DFT results

compound & symmetry & method & remark & mixing enthalpy with respect to Pm-3m TiCo and Pm-3m MnCo [meV atom⁻¹] \\
\hline
intermetallic TiMnCo$_2$ & P4/mmm & r2SCAN & doubtful: the cell and its end members may not have kept one structure & -115.2 \\